Simulation summary

Crystal; Symmetry; Theory; Calculated smallest direct gap [eV]
hafnium tin oxide (Hf3SnO8); P-43m, No. 215; HSE06; 5.490